DFT results

Formula, Space group, System, Functional, Result
BaRhPdSb₂, No. 129, "(100) face, d_slab = 4.7 Å", r2SCAN, average nearest-neighbor distance 2.705 Å; distance between the top and bottom atomic planes of the slab 3.148 Å; shortest interatomic distance 2.547 Å
Mg2Sc3Pd4, P-3m1, "(10-10) surface, 7.9 Å film", r2SCAN, average nearest-neighbor distance 2.690 Å; distance between the top and bottom atomic planes of the slab 6.582 Å; shortest interatomic distance 2.630 Å
Ba₂AuSe, No. 63, "(100) face, d_slab = 11.3 Å", r2SCAN, average nearest-neighbor distance 3.172 Å; distance between the top and bottom atomic planes of the slab 9.020 Å; shortest interatomic distance 3.093 Å
Hf₄S₅SeTe₂, No. 6, "atomically thin sheet, 1L", HSE06+D3, average nearest-neighbor distance 2.591 Å; thickness d from the bottommost to the topmost atom 3.513 Å; lattice constant a 3.721 Å; b lattice parameter 12.85 Å
Fe2PtAu, -, "(110) film, about 8 Å thick, with Ag for the outermost Au", PBEsol, average nearest-neighbor distance 2.607 Å; thickness d from the bottommost to the topmost atom 6.086 Å; nearest-neighbour distance from a substitution site to the rest of the slab 2.784 Å
CrB-type ScGa, -, "(100) face, d_slab = 11.9 Å", r2SCAN, average nearest-neighbor distance 2.660 Å; distance between the top and bottom atomic planes of the slab 9.776 Å; shortest interatomic distance 2.532 Å
CaMg₂PBi, No. 156, "(11-20) face, d_slab = 8.9 Å", HSE06, average nearest-neighbor distance 2.686 Å; distance between the top and bottom atomic planes of the slab 7.771 Å; shortest interatomic distance 2.528 Å
Ba₄SnF₁₀, No. 87, "(100) face, d_slab = 9.6 Å", r2SCAN, average nearest-neighbor distance 2.411 Å; distance between the top and bottom atomic planes of the slab 8.557 Å; shortest interatomic distance 2.135 Å
Rh₅Ge₂Si, No. 55, "(100) face, d_slab = 5.4 Å", r2SCAN, average nearest-neighbor distance 2.415 Å; distance between the top and bottom atomic planes of the slab 4.317 Å; shortest interatomic distance 2.377 Å
BaCuZn₂, No. 166, "(11-20) face, d_slab = 4.3 Å", r2SCAN, average nearest-neighbor distance 2.670 Å; distance between the top and bottom atomic planes of the slab 2.654 Å; shortest interatomic distance 2.436 Å
CoNi₃, No. 187, "(11-20) face, d_slab = 3.7 Å", PBEsol, average nearest-neighbor distance 2.314 Å; distance between the top and bottom atomic planes of the slab 2.291 Å; shortest interatomic distance 2.238 Å
V₃Cr₂Ru, No. 123, "(110) face, d_slab = 8.2 Å", r2SCAN, average nearest-neighbor distance 2.453 Å; distance between the top and bottom atomic planes of the slab 6.128 Å; shortest interatomic distance 2.408 Å
Pt₃PdNi₄, No. 99, "(110) face, d_slab = 3.8 Å", PBEsol, average nearest-neighbor distance 2.450 Å; distance between the top and bottom atomic planes of the slab 1.957 Å; shortest interatomic distance 2.296 Å
PbFCl-type BaFI, -, "(100) face, d_slab = 13.8 Å", PBEsol, average nearest-neighbor distance 2.905 Å; distance between the top and bottom atomic planes of the slab 11.96 Å; shortest interatomic distance 2.538 Å
Ta₂MoGa₂, No. 127, "(100) face, d_slab = 6.7 Å", r2SCAN, average nearest-neighbor distance 2.596 Å; distance between the top and bottom atomic planes of the slab 5.702 Å; shortest interatomic distance 2.576 Å
BaRhIrSn₂, No. 129, "(100) face, d_slab = 6.9 Å", r2SCAN, average nearest-neighbor distance 2.753 Å; distance between the top and bottom atomic planes of the slab 4.856 Å; shortest interatomic distance 2.536 Å
CrRh₅, No. 65, "(010) face, d_slab = 5.6 Å", r2SCAN, average nearest-neighbor distance 2.602 Å; distance between the top and bottom atomic planes of the slab 3.572 Å; shortest interatomic distance 2.602 Å
HfTiNbSn, -, "thin (110)-oriented layer, around 12 angstroms thick, outermost tin swapped out for aluminum", PBEsol, average nearest-neighbor distance 2.790 Å; thickness d from the bottommost to the topmost atom 9.867 Å; nearest-neighbour distance from a substitution site to the rest of the slab 2.894 Å
TiMo₈, No. 12, "(100) face, d_slab = 12.0 Å", r2SCAN, average nearest-neighbor distance 2.607 Å; distance between the top and bottom atomic planes of the slab 10.97 Å; shortest interatomic distance 2.490 Å
Sc₂ZrPd₃, No. 123, "(110) face, d_slab = 4.6 Å", r2SCAN, average nearest-neighbor distance 2.672 Å; distance between the top and bottom atomic planes of the slab 2.417 Å; shortest interatomic distance 2.668 Å
Ag₃Al₄, No. 166, "(11-20) face, d_slab = 7.4 Å", r2SCAN, average nearest-neighbor distance 2.668 Å; distance between the top and bottom atomic planes of the slab 5.878 Å; shortest interatomic distance 2.641 Å
LaO, -, "thin (110)-oriented layer, around 10 angstroms thick, outermost lanthanum swapped out for lutetium", PBEsol, average nearest-neighbor distance 2.182 Å; thickness d from the bottommost to the topmost atom 8.346 Å; nearest-neighbour distance from a substitution site to the rest of the slab 2.040 Å
polar orthorhombic ZrO₂, -, "(110) face, d_slab = 3.6 Å", HSE06, average nearest-neighbor distance 1.963 Å; distance between the top and bottom atomic planes of the slab 1.859 Å; shortest interatomic distance 1.963 Å
CaPb, No. 123, "(110) face, d_slab = 5.0 Å", r2SCAN, average nearest-neighbor distance 3.314 Å; distance between the top and bottom atomic planes of the slab 2.697 Å; shortest interatomic distance 3.306 Å